Calculated properties

When Co3MnSe4 in P-43m is calculated with DFT (r2SCAN) (remark: may be too low, without LO-TO splitting), the maximum phonon wavenumber is 277 1/cm.

We ran r2SCAN+U+rVV10 on MgV8O20 in Pm (remark: may be too low, without LO-TO splitting) and found that its maximum phonon wavenumber is 1088 1/cm.

When high-pressure cubic palladium(II) fluoride is calculated with DFT (r2SCAN), the maximum phonon wavenumber is 455 1/cm, the highest LO phonon frequency at Γ is 455 1/cm, the average phonon frequency ⟨ω⟩ is 244 1/cm, the Debye temperature θ_D from the average phonon frequency is 468 K, the widest gap in the phonon density of states is 45 1/cm and the ZPE is 45.3 meV per atom.

When Cu6SnO8 in Fm-3m is calculated with DFT (r2SCAN), the maximum phonon wavenumber is 622 1/cm, the highest LO phonon frequency at Γ is 622 1/cm, the average phonon frequency ⟨ω⟩ is 351 1/cm, the Debye temperature θ_D from the average phonon frequency is 673 K, the widest gap in the phonon density of states is 0 1/cm and the ZPE is 65.3 meV per atom.

We ran r2SCAN+U on CaAgFeF6 in P42nm and found that its maximum phonon wavenumber is 550 1/cm.

When cesium tellurate (Cs2TeO4) in Pnma is calculated with DFT (r2SCAN) (remark: has imaginary modes), the maximum phonon wavenumber is 826 1/cm and the highest LO phonon frequency at Γ is 826 1/cm.

We ran DFT (r2SCAN) on MnSc2S4 in Fd-3m and found that its maximum phonon wavenumber is 390 1/cm, its highest LO phonon frequency at Γ is 388 1/cm, its average phonon frequency ⟨ω⟩ is 220 1/cm, its Debye temperature θ_D from the average phonon frequency is 422 K, its widest gap in the phonon density of states is 0 1/cm and its ZPE is 40.9 meV per atom.

When CsCaP3O9 in Pnma is calculated with DFT (r2SCAN), the maximum phonon wavenumber is 1353 1/cm, the average phonon frequency ⟨ω⟩ is 486 1/cm, the Debye temperature θ_D from the average phonon frequency is 932 K, the widest gap in the phonon density of states is 110 1/cm, the ZPE is 90.3 meV per atom and the gravimetric heat capacity at constant volume (298 K) is 0.561 J/(g K).

We ran DFT (r2SCAN) on Hf2(CN2)N2 in P-3m1 and found that its maximum phonon wavenumber is 2238 1/cm, its highest LO phonon frequency at Γ is 2238 1/cm, its average phonon frequency ⟨ω⟩ is 494 1/cm, its Debye temperature θ_D from the average phonon frequency is 948 K, its widest gap in the phonon density of states is 699 1/cm and its ZPE is 91.9 meV per atom.

When PbThI6 in P-31c is calculated with r2SCAN+rVV10, the maximum phonon wavenumber is 163 1/cm, the average phonon frequency ⟨ω⟩ is 70 1/cm, the Debye temperature θ_D from the average phonon frequency is 133 K, the widest gap in the phonon density of states is 8 1/cm, the ZPE is 12.9 meV per atom and the gravimetric heat capacity at constant volume (298 K) is 0.164 J/(g K).

When Gd3CdAlS7 in P63 is calculated with DFT (r2SCAN), the maximum phonon wavenumber is 474 1/cm, the highest LO phonon frequency at Γ is 473 1/cm, the average phonon frequency ⟨ω⟩ is 197 1/cm, the Debye temperature θ_D from the average phonon frequency is 378 K, the widest gap in the phonon density of states is 66 1/cm and the ZPE is 36.6 meV per atom.

We ran r2SCAN+U on Ca2MnSbO6 in P-1 and found that its maximum phonon wavenumber is 742 1/cm, its highest LO phonon frequency at Γ is 735 1/cm, its average phonon frequency ⟨ω⟩ is 348 1/cm, its Debye temperature θ_D from the average phonon frequency is 667 K, its widest gap in the phonon density of states is 16 1/cm and its ZPE is 64.7 meV per atom.

When Bi2GeSe4 in R3m is calculated with r2SCAN+rVV10, the maximum phonon wavenumber is 203 1/cm, the average phonon frequency ⟨ω⟩ is 108 1/cm, the Debye temperature θ_D from the average phonon frequency is 207 K, the widest gap in the phonon density of states is 0 1/cm, the ZPE is 20.0 meV per atom and the gravimetric heat capacity at constant volume (298 K) is 0.211 J/(g K).

When Sr2MnSn2O8 in C2/m is calculated with r2SCAN+U, the maximum phonon wavenumber is 661 1/cm, the highest LO phonon frequency at Γ is 654 1/cm, the average phonon frequency ⟨ω⟩ is 350 1/cm, the Debye temperature θ_D from the average phonon frequency is 671 K, the widest gap in the phonon density of states is 0 1/cm and the ZPE is 65.1 meV per atom.

When Ag2CuMnO4 in P2/m is calculated with r2SCAN+U, the maximum phonon wavenumber is 718 1/cm, the average phonon frequency ⟨ω⟩ is 323 1/cm, the Debye temperature θ_D from the average phonon frequency is 619 K, the widest gap in the phonon density of states is 0 1/cm, the ZPE is 60.0 meV per atom and the gravimetric heat capacity at constant volume (298 K) is 0.397 J/(g K).

When SrGeO3 in C2/c is calculated with DFT (r2SCAN), the maximum phonon wavenumber is 901 1/cm, the highest LO phonon frequency at Γ is 888 1/cm, the average phonon frequency ⟨ω⟩ is 346 1/cm, the Debye temperature θ_D from the average phonon frequency is 663 K, the widest gap in the phonon density of states is 161 1/cm and the ZPE is 64.3 meV per atom.